First-principles data

According to HSE, the (110) surface of Ni4Cu (space group I4/m) (11.7 Å film) (remark: doubtful: the cells may be in different spin or electronic states, so their differences needn't come from the stated change) has a D(E) averaged from about 0.2 eV below to about 0.2 eV above E_F of 0.239 states/eV per atom, a spin polarization around the Fermi energy of -13.83 % and a maximum local spin moment of 1.024 μ_B.
At the r²SCAN level, the (110) surface of Pd2InGa (space group P4/mmm) (6.5 Å film) (remark: doubtful) shows a D(E) averaged from about 0.2 eV below to about 0.2 eV above E_F of 0.599 states/eV per atom.
According to GGA-PBEsol, the (110) surface of Nb4VC5 (space group C2/m) (11.8 Å film) has a D(E) averaged from about 0.2 eV below to about 0.2 eV above E_F of 0.361 states/eV per atom.
According to HSE, a (110)-oriented molybdenum diarsenide surface (space group C2/m) (film thickness 12.1 Å) has a D(E) averaged from about 0.2 eV below to about 0.2 eV above E_F of 0.370 states/eV per atom.